First-principles data

crystal, symmetry, case, theory, calculated largest gap near E_F [eV], calculated occupied-unoccupied gap [eV]
RbLiZnO2, C2/m, "Mg substituting for Zn, 1 in 6", N12-SX, 4.103, 4.103